Simulation summary

When the reaction N-H* + HfCp(NMe2)3 → N-Hf(NMe2)3* + CpH (HfCp(NMe2)3 = (cyclopentadienyl)tris(dimethylamido)hafnium) on AlN(0001) with a mixed 3:1 NH2:NH3 termination, one group on every top Al atom (1.00 nm² supercell) is calculated with r2SCAN+rVV10 (remark: the polar slab has an unscreened field), the dTS(H–C) of the bond formed in the reaction is 1.40 Å, the dTS(Hf–N) of the bond formed in the reaction is 2.43 Å, the N–H separation at the saddle point for the bond that breaks is 1.37 Å and the lower bound on the imaginary frequency of the transition state is 1213 1/cm. We ran HSE06 + transition-state theory with r2SCAN prefactors on an O vacancy in amorphous In-Zn oxide (In:Zn = 1:2) (156-atom sample no. 7) (remark: a learned potential made the glass; not checked against measurements; the highest saddle's energy is only estimated) and found that its common logarithm of the defect's diffusion coefficient in cm² s⁻¹, charge state +2, 100 °C is -17.0, its common logarithm of the defect's diffusion coefficient in cm² s⁻¹, charge state +2, 200 °C is -13.7, its common logarithm of the defect's diffusion coefficient in cm² s⁻¹, charge state +2, 300 °C is -11.6 and its common logarithm of the defect's diffusion coefficient in cm² s⁻¹, charge state +2, 400 °C is -10.0. We ran HSE06 on vacancy-mediated F diffusion on the O sublattice in monoclinic zirconia (path: the lowest for long-range travel within one plane, charge +3) (remark: the pair may not be bound; a rival form or path lies close; not checked against measurements) and found that its migration volume ΔVm = ∂Em/∂P is -2.2 Å^3, its rate of change of the diffusion barrier with equibiaxial tensile strain in the (001) plane is 4 meV/% and its change in migration barrier per unit tensile strain, uniaxial stress along [100] is 10 meV/%. We ran binary-encounter-Bethe (BEB) theory on Hartree-Fock orbitals with an ωB97M-V threshold on gaseous AuBr2 (name: gold dibromide) (remark: not checked against measurements; Hartree-Fock's electronic state may differ from DFT's) and found that its electron-impact TICS at 70 eV is 12.3 Å², its electron-impact TICS at 100 eV is 11.9 Å², its electron-impact TICS at 200 eV is 9.34 Å², its electron-impact TICS at 500 eV is 5.48 Å² and its electron-impact TICS at 1000 eV is 3.32 Å². When the dissociation of adsorbed SiH3SiHSiH3 into adsorbed SiH3SiH and SiH3 on Si-terminated hexagonal MoSi2(10-11) is calculated with harmonic transition-state theory on optB88-vdW//rev-vdW-DF2 (remark: the same calculation in rev-vdW-DF2 missed its lab check on barriers; a lower path, on which other bonds change too, may exist; the barrier may be far too high, as the path may not begin at the reactant's lowest pose), the log10 kf(200 °C) in s⁻¹ is 6.7, the log10 kf(300 °C) in s⁻¹ is 7.6 and the log10 kf(400 °C) in s⁻¹ is 8.3. When the reaction O-H* + O-SiMe2(NMe2)* → (O)2SiMe2* + HNMe2 (later ligand exchange; following O-H* + SiMe2(NMe2)2 → O-SiMe2(NMe2)* + HNMe2; the grafted Si is bonded to one O of the surface) on a-InGaZnO4 surface, OH coverage 6.9 nm⁻² (1.16 nm² surface cell) is calculated with r2SCAN+rVV10 (remark: may be largely strain; one patch of a glass that a learned potential made; other bonds change too), the r(Si-O), bond formed, in the product geometry is 1.69 Å. When the coherent twin interface on the (111) plane in cubic ZnS (zinc sulfide) in F-43m, #216 (twin related by rotation about the plane normal, not by reflection) is calculated with PBEsol on r2SCAN geometries, the electron potential-energy step across the fault, towards the cation face is 0.008 eV. We ran r2SCAN on HSE06 geometries on a defect pair of F substituting for O and interstitial H in monoclinic hafnium oxide (charge +1, spin 1/2, on the O site with 3 Hf at a mean 2.08 Å, about C1 symmetry, nucleus: Hf with 7 O at 2.05 to 2.24 Å, 3.34 Å from the atom with the most spin) (remark: hardly checked against measurements for such a metal; this charge is never the stable one; the orbital term is left out, and may be large; the isotropic part lacks core polarization) and found that its A_iso(¹⁷⁷Hf) is 14.0 MHz and its axial part (A∥ − A_iso)/2 of the ¹⁷⁷Hf hyperfine tensor is -0.85 MHz. When the aqueous equilibrium [NbO(O2)(OH)2(H2O)2]⁻ ⇌ [NbO(O2)(OH)3(H2O)]²⁻ + H⁺ (ligand, in any protonation state: peroxide) is calculated with LC-ωPBE-D3(BJ)/SMD//B3LYP-D4 with no outer waters and a literature proton hydration energy (remark: the same calculation in ωB97M-V/SMD missed its lab check; the method's mean absolute error on like measurements is 4.1 log units), the pK_a at 25 °C is 13.6. We ran RPBE ΔSCF on r2SCAN+rVV10 geometries on a Sb atom (bonded to 3 C, and to 3 Cu of the surface) of intact adsorbed SbMe3 on bare Cu(111) (coverage 1.14 per nm²) (remark: not checked against measurements) and found that its core-level Sb 3d5/2 binding-energy shift (relative to Sb bonded to 3 C in gaseous SbMe3, after adding the adsorbate-free surface's work function) is -0.66 eV. When the gas-phase reaction Ag(MeCp) → Ag + MeCp is calculated with a collision-limit estimate on CCSD(T)//PBE0-D3(BJ) (remark: not checked against measurements), the upper-limit estimate of log10(k∞ / s⁻¹) at T = 200 °C is 0.0, the upper-limit estimate of log10(k∞ / s⁻¹) at T = 300 °C is 2.9 and the upper-limit estimate of log10(k∞ / s⁻¹) at T = 400 °C is 4.9. We ran optB88-vdW//rev-vdW-DF2 on the decomposition of adsorbed SiH2N(C(CH3)(NCH3))(CH3) to adsorbed SiHN(C(CH3)(NCH3))(CH3) and adsorbed H over Co(0001) (remark: the same calculation in rev-vdW-DF2 missed its lab check) and found that its barrier height from the adsorbed reactant to the transition state is 0.21 eV. When the reaction Y* + 3 F* + Al(CH3)3(g) → Y vacancy + YF2(CH3)(g) + AlF(CH3)2(g) at a top Y atom (originally bonded to 8 F) on YF3(010) (1.66 nm² cell) is calculated with ωB97M-V//r2SCAN+rVV10 (remark: r2SCAN+rVV10 missed its lab check on which materials etch), the ΔE_rxn per atom removed (overall reaction) is 7.24 eV. When the Ge PKA in cubic Ge (germanium) in Fd-3m, #227 (single 11.9 eV recoil event, 4 Ge nearest neighbours, 144-atom supercell at 0 K, initial velocity ~3° from [111] and 3° from the vector to one of those neighbours, aimed to miss the Ge atom 2.5 Å ahead by 0.1 Å) is calculated with r2SCAN molecular dynamics, the potential energy increase ΔU with respect to the ideal lattice after 7.06 fs is 1.28 eV, the potential energy increase ΔU with respect to the ideal lattice after 9.18 fs is 2.31 eV, the potential energy increase ΔU with respect to the ideal lattice after 13.87 fs is 5.40 eV, the potential energy increase ΔU with respect to the ideal lattice after 20.29 fs is 6.92 eV, the potential energy increase ΔU with respect to the ideal lattice after 26.59 fs is 4.11 eV and the potential energy increase ΔU with respect to the ideal lattice after 41.08 fs is 2.82 eV. We ran HSE06 on Li substituting for Ga in GaN (gallium nitride) (N↑ − N↓ equivalent to 2 μB at q = 0 and 1 μB at q = -1) (remark: such values missed their lab check) and found that its effective harmonic phonon energy of the q = 0 potential energy curve in the 0/-1 configuration coordinate diagram is 34 meV, its E_rel (q = -1, from the q = 0 geometry) is 0.65 eV, its Huang–Rhys factor on the q = -1 potential energy surface, starting from the q = 0 structure is 14 and its effective harmonic phonon energy of the q = -1 potential energy curve in the 0/-1 configuration coordinate diagram is 42 meV. We ran HSE06 on a Si dangling bond (backed by two Si and one O) with P in place of the Si near the interface of Al2O3 on Si(001) (0.6 Å below the upper Al2O3/Si(001) interface (interface 1), in the Si) (remark: one site in one model; the defect moves or rebonds away from this site; this method missed its lab check) and found that its (-1/-2) charge transition level above the Si VBM is 0.70 eV.